| crystal | system | theory | remark | solution energy at the easiest hop's saddle (against bulk Pt) [eV] |
|---|---|---|---|---|
| amorphous Ta2N with one added Pt atom | starting positions at the largest voids, after relaxation, mean over sites | PBEsol on r2SCAN geometries | the same calculation in r2SCAN missed its lab check; a learned potential made the glass; other atoms move most in some hops; some hops don't start from their lowest state; an estimate, as the glass settled further at some sites; single hops understate the barrier to diffusion | 1.21 |